DFT results

| Compound | Symmetry | Case | Theory | Remark | Surface energy per unit area [J/m^2] |
|---|---|---|---|---|---|
| CaMg3 | P63/mmc | (10-11) surface, 11.8 Å thick film | MEAM (force field) | - | 0.6 |
| Cs2BaCd2O4 | C2/m | (010) surface, 4.0 Å film | HSE06 | - | 0.3 |
| Cu8Se | I4/mmm | (100) surface, 3.9 Å film | optPBE-vdW | doubtful: it includes the strain energy of another functional's geometry | 1.5 |
| Cu2SnTe3 | Imm2 | (010) surface, 6.4 Å film | PBEsol | - | 0.4 |
| SrZnO2 | Pnma | (100) surface, 8.7 Å film | rigid-ion Morse (force field) | doubtful: the cells may differ in a second way, such as a distortion that only some of them made, so their differences needn't come from the stated change | 1.3 |
| PtSbSe | P213 | (001) surface, 12.7 Å film | SOGGA | doubtful: it includes the strain energy of another functional's geometry | 0.6 |
| VW8Mo4 | R-3m | (10-11) surface, 11.4 Å thick film | r2SCAN | - | 3.7 |
| Y2CuSe | Cmcm | (100) surface, 3.9 Å film | r2SCAN+D3(BJ) | - | 1.4 |
| Ti4CuBi2 | I4/mcm | (101) surface, 10.9 Å thick film | LDA | doubtful: it includes the strain energy of another functional's geometry | 1.6 |
| CoNiCu3 | I4mm | (110) surface, 5.3 Å thick film | r2SCAN | - | 2.0 |
| MgLa3Y2 | P4/mmm | (101) surface, 10.6 Å film | LDA | doubtful: it includes the strain energy of another functional's geometry | 1.0 |
| Sr3PdCu | P21/m | (100) surface, 14.1 Å thick film | HSE06 | doubtful: it includes the strain energy of another functional's geometry | 0.5 |
| Li2SrAsH | Cmcm | (100) surface, 6.3 Å thick film | HSE06 | - | 0.7 |
| BaSrSi | F-43m | (110) surface, 10.9 Å thick film | r2SCAN | - | 0.5 |
| Pt3Ag2 | I4/mmm | (110) surface, 5.9 Å thick film | PBEsol | - | 1.8 |
| ZrIrAs | Imm2 | (100) surface, 4.1 Å thick film | mBEEF | doubtful: it includes the strain energy of another functional's geometry | 1.7 |
| La3Pd3Ge | Imm2 | (010) surface, 6.5 Å thick film | r2SCAN | - | 1.1 |
| K2NiF4 | I4/mmm | (001) surface, 19.4 Å film | HSE06 | not the ground state | 0.2 |
| Ir2Rh | I4/mmm | (100) surface, 5.4 Å thick film | LDA | - | 3.9 |
| SrNiGe3 | I4mm | (100) surface, 4.3 Å thick film | PET-OMat-S (machine-learned potential) | - | 0.7 |
| VPd2 | Immm | (100) surface, 9.4 Å thick film | MEAM (force field) | - | 2.2 |
| Ga5NPAs3 | Imm2 | (010) surface, 7.6 Å thick film | WC | doubtful: it includes the strain energy of another functional's geometry | 0.7 |
| MgHg3S3Se | R3m | (11-20) surface, 10.4 Å thick film | WC | doubtful: it includes the strain energy of another functional's geometry | 0.4 |
| PdSbF6 | Fm-3m | (001) surface, 12.5 Å film | WC | doubtful: this method may have relaxed the cell to another structure than the given one | 0.2 |